Computed values

| crystal | system | functional | remark | ε(+3/+2) − E_VBM, a-HfO2 [eV] |
|---|---|---|---|---|
| V_O with added H near the a-HfO2/a-SiO2 interface | 0.3 Å from interface 1 on the amorphous HfO2 side | hybrid DFT (HSE06) | one site in one model; a metastable level; the passivant doesn't stay bonded at the defect; includes a wider rearrangement of the stack; this method missed its lab check | 5.38 |